Calculated properties

rigid-ion Morse (force field) gives SnGeO4 [Pmn21] (uniaxial [100] strain of +1.5%, laterally clamped) an energy relative to the unstrained structure of 3.186 meV/atom and a uniaxial stress (tension positive) of 6.284 GPa.

rev-vdW-DF2 gives Hf2S3Se [P3m1] a theoretical bandgap of 0.54 eV.

SevenNet-0 (machine-learned potential) gives ThSbTe [P4/nmm] ((100) biaxial strain, ε∥ = +2%, ε⊥ = 0) an energy relative to the unstrained structure of 9.921 meV/atom and a direction-averaged in-plane stress σip (positive for tension) of 2.561 GPa.

RPBE gives Mg2Co3Ni3C2 [P-4m2] an E_form of -0.11 eV atom⁻¹.